We ran r2SCAN+rVV10 on the HfW2 (110)/Pd5B2 (100) interface and found that its ideal work of separation is 4.84 J/m², its minimum interfacial distance is 2.22 Å and its contact potential difference V_CPD is -1.16 eV.
We ran r2SCAN+rVV10 on the MgF2 (100)/ZnSnF6 (01-12) interface, lattice match 2 and found that its ideal work of separation is 0.601 J/m², its minimum interfacial distance is 1.90 Å and its interface dipole potential is -0.835 eV.
We ran r2SCAN+rVV10 on the Sr (0001)/NbIr3 (111) interface and found that its ideal work of separation is 2.59 J/m², its minimum interfacial distance is 2.85 Å and its contact potential difference V_CPD is -2.44 eV.
We ran r2SCAN+rVV10 on the WSi2 (101)/rhombohedral Al2O3 (0001) interface (remark: this method failed a lab check: work of separation) and found that its ideal work of separation is 1.36 J/m².
When the Mo (100)/cubic TaN (100) interface is calculated with r2SCAN+rVV10, the ideal work of separation is 5.67 J/m², the minimum interfacial distance is 2.15 Å and the contact potential difference V_CPD is 0.784 eV.
We ran r2SCAN+rVV10 on the LaRh (010)/InAs (100) interface, lattice match 2 (remark: this method failed a lab check: work of separation) and found that its ideal work of separation is 1.63 J/m².
When the NaBr (100)/CsS (101) interface, lattice match 3 is calculated with r2SCAN+rVV10, the ideal work of separation is 0.181 J/m², the minimum interfacial distance is 2.88 Å and the interface dipole potential is 0.983 eV.
We ran r2SCAN+rVV10 on the MgS (100)/SrSb2O6 (10-12) interface and found that its ideal work of separation is 1.05 J/m², its minimum interfacial distance is 1.98 Å and its interface dipole potential is -0.495 eV.
We ran r2SCAN+rVV10 on the AlGaN2 (110) [wurtzite (10-10)]/Nb2O5 (001) interface, lattice match 3 and found that its ideal work of separation is 1.37 J/m², its minimum interfacial distance is 1.77 Å and its interface dipole potential is -0.323 eV.
When the Au (100)/LaOS (201) interface is calculated with r2SCAN+rVV10 (remark: this method failed a lab check: work of separation), the ideal work of separation is 0.905 J/m².
We ran r2SCAN+rVV10 on Fm-3m BaF2(111) on P63/m Si3N4(10-10) and found that its ideal work of separation is 1.41 J/m², its minimum interfacial distance is 1.66 Å and its interface dipole potential is -1.28 eV.
When the GdAlO3 (100)/Si2N2O (110) interface is calculated with r2SCAN+rVV10, the ideal work of separation is 2.00 J/m², the minimum interfacial distance is 1.65 Å and the interface dipole potential is -1.03 eV.
When the Cu (111)/CdBr2 (0001) [4H polytype] interface is calculated with r2SCAN+rVV10 (remark: this method failed a lab check: work of separation), the ideal work of separation is 0.386 J/m².
When the ZnSe (110)/SrCN2 (01-12) interface is calculated with r2SCAN+rVV10, the ideal work of separation is 0.911 J/m², the minimum interfacial distance is 2.14 Å and the interface dipole potential is 2.61 eV.
When the NaCl (100)/LaOCl (001) interface is calculated with r2SCAN+rVV10, the ideal work of separation is 0.488 J/m², the minimum interfacial distance is 2.62 Å and the interface dipole potential is -0.805 eV.
We ran r2SCAN+rVV10 on the cubic CuI (110)/CuInO2 (01-12) interface and found that its ideal work of separation is 0.631 J/m², its minimum interfacial distance is 2.06 Å and its interface dipole potential is 0.333 eV.
When the CdTe (110)/ZnSnSb2 (110) interface is calculated with r2SCAN+rVV10, the ideal work of separation is 0.964 J/m², the minimum interfacial distance is 2.65 Å and the interface dipole potential is -0.0201 eV.
We ran r2SCAN+rVV10 on the CaCrO4 (110)/GdVO4 (110) interface, lattice match 2 and found that its ideal work of separation is 1.73 J/m², its minimum interfacial distance is 2.31 Å and its interface dipole potential is -0.483 eV.
When P42/mnm ZnF2(110) on P-3m1 SrMg2As2(0001) is calculated with r2SCAN+rVV10, the ideal work of separation is 0.934 J/m², the minimum interfacial distance is 1.94 Å and the interface dipole potential is 1.02 eV.
We ran r2SCAN+rVV10 on Ir(001) on Y2O3(110) (bixbyite structure) (remark: this method failed a lab check: a work of adhesion's change between two substrates) and found that its ideal work of separation is 2.06 J/m², its adhesion energy Wad (capped at twice the metal's surface energy) is 2.06 J/m² and its angle of contact is 115 degrees.
We ran r2SCAN+rVV10 on P63/mcm Nb5N6(10-12) on P-31m PbSb2O6(10-11) (remark: this method failed a lab check: work of separation) and found that its ideal work of separation is 2.41 J/m².
We ran r2SCAN+rVV10 on P-3m1 MgBr2(0001) on Ibam SiS2(110) and found that its ideal work of separation is 0.122 J/m², its minimum interfacial distance is 3.39 Å and its interface dipole potential is -0.0386 eV.
We ran r2SCAN+rVV10 on Pm-3m PrCd(110) on P63/mmc K3Sb(10-10) (remark: this method failed a lab check: work of separation) and found that its ideal work of separation is 0.648 J/m².
When the MgBr2 (0001)/Ag2BaS2 (0001) interface is calculated with r2SCAN+rVV10, the ideal work of separation is 0.311 J/m², the minimum interfacial distance is 3.14 Å and the interface dipole potential is -0.478 eV.
We ran r2SCAN+rVV10 on F-43m GaSb(110) on R-3m RbTmS2(10-14) and found that its ideal work of separation is 0.387 J/m², its minimum interfacial distance is 2.46 Å and its interface dipole potential is 1.33 eV.
We ran r2SCAN+rVV10 on the VN (100)/MnGa (001) interface, lattice match 2 and found that its ideal work of separation is 2.56 J/m² and its minimum interfacial distance is 2.00 Å.
We ran r2SCAN+rVV10 on the SnO2 (110)/InOF (011) interface and found that its ideal work of separation is 1.53 J/m², its minimum interfacial distance is 1.97 Å and its interface dipole potential is 0.598 eV.
We ran r2SCAN+rVV10 on the cubic GaN (100)/BP (100) interface, lattice match 2 and found that its ideal work of separation is 5.96 J/m², its minimum interfacial distance is 1.65 Å and its interface dipole potential is 1.10 eV.
We ran r2SCAN+rVV10 on the SrSb2O6 (11-20)/hexagonal MoS2 (0001) interface and found that its ideal work of separation is 0.337 J/m², its minimum interfacial distance is 2.86 Å and its interface dipole potential is 0.283 eV.
When P63mc ZnS(10-10) [4H polytype] on P-3m1 HfS2(0001) is calculated with r2SCAN+rVV10, the ideal work of separation is 0.273 J/m², the minimum interfacial distance is 2.59 Å and the interface dipole potential is 0.591 eV.
When the PdCoO2 (01-15)/ZrN (100) interface is calculated with r2SCAN+rVV10, the ideal work of separation is 2.84 J/m², the minimum interfacial distance is 2.07 Å and the contact potential difference V_CPD is 3.58 eV.
We ran r2SCAN+rVV10 on the Xe (111)/hexagonal BN (0001) interface and found that its ideal work of separation is 0.192 J/m², its minimum interfacial distance is 3.95 Å and its interface dipole potential is 0.0582 eV.